Ca2ClF13P2 in P-1, #2 was studied in PBEsol, at the excited state's structure, where its E_CBM − E(Ce³⁺ 5d) equals 1.64 eV. H4O4P2Sr in C2/c, #15 was studied in PBEsol, at the excited state's structure, where its E_CBM − E(Ce³⁺ 5d) equals 0.99 eV.